DFT results

Formula	Space group	System	Theory	Result
B5N3Sb2	Imm2, no. 44	-	TASK	DOS within ~0.2 eV of E_F 0.126 states/eV per atom
In4AlAs3Sb2	R3m, no. 160	(0001)-plane biaxial strain: +0.75%	HSE	DOS within ~0.2 eV of E_F 0.022 states/eV per atom; strain-induced change in total energy 1.142 meV per atom; mean in-plane stress (negative in compression) 0.810 GPa
L10 VPt	-	-	HSE	DOS within ~0.2 eV of E_F 0.429 states/eV per atom; mean Fermi speed 6.878 10⁵ m/s
Sc2Pd2PBiO2	P4mm, no. 99	-	GGA-PBEsol	DOS within ~0.2 eV of E_F 0.603 states/eV per atom; polycrystalline shear modulus in the Voigt-Reuss-Hill approximation 11.08 GPa; E_VRH 31.70 GPa; C11 102.3 GPa; C12 91.82 GPa; C13 56.49 GPa
La2Sc2Sn2N	I4/mmm	-	rSCAN	DOS within ~0.2 eV of E_F 0.866 states/eV per atom
GaB3As3P	P3m1, no. 156	-	SCAN	DOS within ~0.2 eV of E_F 0.108 states/eV per atom
CoRh2Zn	P4/mmm, no. 123	-	HSE	DOS within ~0.2 eV of E_F 0.291 states/eV per atom; electron spin polarization in an energy window around E_F -48.73 %; maximum site-projected spin moment 2.471 μB
W2GaC	R3m, no. 160	-	vdW-DF-cx	DOS within ~0.2 eV of E_F 0.611 states/eV per atom; mean Fermi speed 4.437 10⁵ m/s